First-principles data

crystal; symmetry; system; method; result
La4PtN2; Cmcm; -; DFT (r2SCAN); enthalpy of formation -1.19 eV/atom
TlLaCdCl6; P-31c; -; r2SCAN+rVV10; "distance to the convex hull 98 meV/atom; cohesive energy of the solid 3.70 eV/atom; D_calc 3.89 g/cm^3; E_form (SOC) -1.923 eV/atom"
Bi2ZnRb4; #166; -; r2SCAN+rVV10; "electron DOS effective mass 0.22 m_e; effective conduction band density of states (300 K) 2.5e+18 cm⁻³; energy of the next conduction band above the lowest one 1.66 eV; effective hole mass 3.0 m_e; hole DOS effective mass 9.5 m_e; effective density of states in the valence band at room temperature 7.3e+20 cm⁻³"
C6H5Cl2NO; #14; -; r2SCAN+rVV10; "minimum H–N interatomic distance 1.04 Å; minimum C–H interatomic distance 1.08 Å; minimum C–O interatomic distance 1.19 Å; smallest carbon–carbon separation d_min 1.38 Å; minimum C–Cl interatomic distance 1.78 Å; minimum H–Cl interatomic distance 2.30 Å"
Mn3NbHf2; #38; -; DFT (r2SCAN); average volume per atom 16.9 Å³/atom
In4Mg15Ca; #123; -; DFT (r2SCAN); "mean atoms-in-molecules (AIM) basin volume for Ca 16.4 Å³; mean atoms-in-molecules (AIM) basin volume for Mg 14.7 Å³; mean atoms-in-molecules (AIM) basin volume for In 56.2 Å³"
In2Te3; #12; -; r2SCAN+rVV10; minimum In–Te interatomic distance 2.80 Å
ReCdO4Br; #12; -; DFT (r2SCAN); enthalpy of formation -1.56 eV/atom
SiSF2; #52; -; r2SCAN+rVV10; "distance to the convex hull 44 meV/atom; cohesive energy of the solid 4.78 eV/atom; D_calc 2.22 g/cm^3"
ordered Ba0.5Sr2.5Bi2; #12; -; r2SCAN+rVV10; density of states at the Fermi energy 0.030 per eV per atom
Fr8I3Br4; #12; -; r2SCAN+rVV10; enthalpy of formation -1.68 eV/atom
Zn8Cu2Pd; #44; -; DFT (r2SCAN); "Pd 4d partial density of states at the Fermi level per eV per Pd atom 0.14; Cu 3d partial density of states at the Fermi level per eV per Cu atom 0.074; Zn 3d partial density of states at the Fermi level per eV per Zn atom 0.006"
ScNb3P6O24; #146; -; r2SCAN with spin–orbit coupling; "SOC-induced valence-band spin splitting 0.00 meV; coefficient α of the SOC-induced valence-band spin splitting 0.06 eV Å; spin splitting of the conduction band 27 meV"
Mg3Ca4; #148; -; DFT (r2SCAN); "colour parameter L* 83; CIELAB a* 3; color parameter b* 5; chroma C* 6"
NiMoP; #189; -; DFT (r2SCAN); "Mo 4d partial density of states at the Fermi level per eV per Mo atom 1.38; Ni 3d partial density of states at the Fermi level per eV per Ni atom 0.68; P 3p partial density of states at the Fermi level per eV per P atom 0.16"
C8H8O3; #9; -; r2SCAN+rVV10; "distance to the convex hull 190 meV/atom; cohesive energy of the solid 5.03 eV/atom; D_calc 1.47 g/cm^3"
Sn6Mg5; #71; 119Sn Mössbauer effect; DFT (r2SCAN); mean IS (vs. CaSnO3 or SnO2) 2.59 mm/s
ULi4K2O6; #164; -; DFT (r2SCAN); "O 2p orbital occupancy per atom 4.9; centroid of the occupied O 2p PDOS (E_VBM = 0) -1.84 eV"
PuPbAg2Br8; #2; -; hybrid DFT (HSE06); computed Eg (direct) 0.95 eV
ThPt2; I4/mmm; -; DFT (r2SCAN); "smallest platinum–platinum separation d_min 2.87 Å; minimum Th–Pt interatomic distance 2.97 Å"
Al2Ga4Zn; #11; -; DFT (r2SCAN); "average partial charge on zinc by Bader partitioning -0.09 e; average partial charge on gallium by Bader partitioning -0.38 e; average partial charge on aluminum by Bader partitioning 0.82 e"
In4Rh5Fe; #123; -; DFT (r2SCAN); "zz component of the Fe electric-field-gradient tensor in its principal axis system 2.70 ×10²¹ V/m²; electric field gradient asymmetry η at the iron nucleus 0.00"
NbLi4CsO5; #2; -; DFT (r2SCAN); enthalpy of formation -2.40 eV/atom
CoNb3P6O24; #1; -; r2SCAN+U; "K/G 1.99; longitudinal speed of sound 5.90 km s⁻¹; sound velocity vT (shear mode) 3.23 km s⁻¹; mean sound speed 3.60 km s⁻¹; θD 445 K; minimum lattice contribution to the thermal conductivity 1.2 W/(m K)"